ωB97X-D3(BJ) gives gaseous Al(dmap)(CH3)2 (dmap: 1-dimethylamino-2-propoxide) an electric dipole magnitude of 5.09 D.

rev-vdW-DF2 predicts that gaseous Cr(py)(CO)3 (from the crystal with space group P21/c, 4 formula units per primitive cell) has a magnitude of the molecular dipole of 5.26 D, a lowest ω_harm of 27 cm⁻¹, a Cr-C bond length (avg.) of 2.057 Å and a Cr-N bond length (avg.) of 2.199 Å.

ωB97X-D3(BJ) predicts that gaseous Ta(NH2NH)(CH3O)4 has an electric dipole magnitude of 2.35 D.

rev-vdW-DF2 predicts that gaseous Cr(C8H11N)(CO)3 (C8H11N has SMILES CN(C)c1ccccc1) (from the crystal with space group P-1, 4 formula units per primitive cell) has a magnitude of the molecular dipole of 7.23 D, a lowest ω_harm of 22 cm⁻¹ and a Cr-C bond length (avg.) of 2.098 Å.

rev-vdW-DF2 gives gaseous B3N9Cl6 (SMILES N#[N+]N1[B-](Cl)(Cl)N([N+]#N)[B-](Cl)(Cl)N([N+]#N)[B-]1(Cl)Cl) (from the crystal with space group P21/c, 4 formula units per primitive cell) a magnitude of the molecular dipole of 0.74 D, a lowest ω_harm of 5 cm⁻¹, a B-Cl bond length (avg.) of 1.817 Å and a B-N bond length (avg.) of 1.599 Å.

ωB97X-D3(BJ) gives gaseous W(NH2)2Cl4 an electric dipole magnitude of 0.01 D.

rev-vdW-DF2 gives gaseous C3H12BN (SMILES [BH3-][NH2+]CCC) (from the crystal with space group P21/c, 4 formula units per primitive cell) a magnitude of the molecular dipole of 5.79 D, a lowest ω_harm of 86 cm⁻¹ and a B-N bond length (avg.) of 1.634 Å.

ωB97M-V without VV10//ωB97X-D3(BJ) predicts that gaseous BH2(NiPr2) (name: (diisopropylamino)borane) has a permanent dipole moment (PDM) of 2.01 D.

ωB97X-D3(BJ) predicts that gaseous Mo(NHSi(NH2)3)(OH)F4 (remark: a species has a lower, rearranged form) has an electric dipole magnitude of 7.51 D.

ωB97X-D3(BJ) predicts that gaseous Rh(CH3O)F5 (remark: spin-contaminated; a ground state's spin is unsure) has an electric dipole magnitude of 6.31 D.

ωB97X-D3(BJ) gives gaseous WCl2F4 an electric dipole magnitude of 0.00 D.

ωB97X-D3(BJ) predicts that gaseous RuH(CH3)(PF3)4 has an electric dipole magnitude of 0.22 D.

ωB97X-D3(BJ) predicts that gaseous Al(NH2)F2 has an electric dipole magnitude of 2.55 D.

ωB97X-D3(BJ) gives gaseous NbH2(SiHCl2)Cp2 an electric dipole magnitude of 6.21 D.

ωB97X-D3(BJ) predicts that gaseous SiCl(CH3)(OCH3)2 has an electric dipole magnitude of 1.30 D.

ωB97M-V without VV10//ωB97X-D3(BJ) predicts that gaseous Ge(MeCp)2 (name: bis(methylcyclopentadienyl)germanium) has a permanent dipole moment (PDM) of 0.63 D.

ωB97X-D3(BJ) gives gaseous Al(CH3)(OH)2 an electric dipole magnitude of 1.51 D.

rev-vdW-DF2 gives gaseous Fe(C5F5)(C5H5) (C5F5 has SMILES Fc1c(F)c(F)[c-](F)c1F) (from the crystal with space group P21/m, 2 formula units per primitive cell) a magnitude of the molecular dipole of 2.07 D, a lowest ω_harm of 32 cm⁻¹ and a Fe-C bond length (avg.) of 2.023 Å.

ωB97X-D3(BJ) gives gaseous RuHCl2I(CO)2 an electric dipole magnitude of 0.87 D.

ωB97M-V without VV10//ωB97X-D3(BJ) gives gaseous MoO2(NH2)(iPr-amd) (name: amido(N,N'-diisopropylacetamidinato)dioxomolybdenum) a permanent dipole moment (PDM) of 5.64 D.

ωB97M-V without VV10//ωB97X-D3(BJ) gives gaseous MnCp(CO)2(PF3) (name: dicarbonyl(cyclopentadienyl)(trifluorophosphine)manganese) a permanent dipole moment (PDM) of 3.22 D.

rev-vdW-DF2 gives gaseous Mo(iPr-amd)(C5Me5)(C3H9NSi) (C3H9NSi has SMILES C[Si](C)(C)[N-2]) (from the crystal with space group P21/c, 8 formula units per primitive cell) a magnitude of the molecular dipole of 2.23 D, a Mo-N bond length (avg.) of 2.020 Å and a Mo-C bond length (avg.) of 2.366 Å.

ωB97X-D3(BJ) predicts that gaseous MoH2CpF has an electric dipole magnitude of 3.53 D.

ωB97X-D3(BJ) gives gaseous Ru(CH3CH(CH3)O)(acac)(CO)2 (acac: acetylacetonate) an electric dipole magnitude of 2.92 D.